{"formula": "Al₄Co₅Ti", "sg": "P4/mmm, tetragonal", "xc": "WC", "computed energy band gap [eV]": 0.0}
{"formula": "Ba3SrPd4Te4", "sg": "C2", "case": "+1.5% biaxial strain in the (010) plane", "xc": "r²SCAN", "remark": "doubtful: the gap is so narrow that the bands may be inverted", "reciprocal of the direction-averaged inverse hole effective mass [m₀]": 0.179}